We ran r2SCAN+rVV10 on a parallel-plate capacitor of wurtzite-type Al$_{0.67}$Sc$_{0.33}$N(0001) with both Pt(111) plates grounded (8 cation planes thick, ordered alloy with zigzag chains of the rarer cation, fcc Pt strained to fit the film, single domain, with In in place of all the outermost cations at its top interface, polarized away from the top interface, planes counted from the interface that the polarization points away from) (remark: not checked against measurements; an interface reacted) and found that its DOS at the Fermi level in cation layer 7 is 0.011 per eV per cation and its DOS at the Fermi level in cation layer 8 is 0.018 per eV per cation.

We ran r2SCAN+rVV10 on a shorted capacitor of polar (Pca21) Hf0.5Zr0.5O2 (001) between Ti-ended TiN(111) electrodes (8 cation planes thick, ordered alloy, rock-salt TiN strained to fit the film, single domain, polarization counted from cubic fluorite, with Si in place of all the outermost cations at its top interface, polarized toward the top interface, planes counted from the interface that the polarization points away from) (remark: not checked against measurements; an interface reacted) and found that its DOS at the Fermi level in cation layer 7 is 0.041 per eV per cation and its DOS at the Fermi level in cation layer 8 is 0.037 per eV per cation.

We ran r2SCAN+rVV10 on an orthorhombic (Pca2_1) Hf$_{0.5}$Zr$_{0.5}$O$_{2}$(001) ferroelectric capacitor with Mo(110) electrodes at zero bias (8 cation planes thick, ordered alloy, bcc Mo strained to fit the film, abrupt single-domain model, polarization counted from cubic fluorite, polarized from bottom to top, with one O vacancy between cation planes 7 and 8 from the bottom, on a site that is threefold in the bulk, one per 79 Å², neutral cell, planes counted from the interface that the polarization points away from) (remark: not checked against measurements) and found that its DOS at the Fermi level in cation layer 7 is 0.034 per eV per cation and its DOS at the Fermi level in cation layer 8 is 0.17 per eV per cation.